Formula	Symmetry	System	Theory	Remark	Lowest principal value of the elastic dipole difference, saddle point minus orientation-averaged ground state (positive = expansive) [eV]	Middle eigenvalue of ΔP = P_saddle − ⟨P_ground state⟩, with ⟨ ⟩ the average over orientations (positive for lattice expansion) [eV]	Largest eigenvalue of ΔP_ij = P_ij(saddle) − ⟨P_ij(ground state)⟩ averaged over orientations (positive for lattice expansion) [eV]
W	Im-3m	Mn migration by the vacancy mechanism, path: the lowest for long-range travel, on W's site, paired with a vacancy of W	RPBE	the same calculation in PBEsol missed its lab check	-6.0	1.9	2.2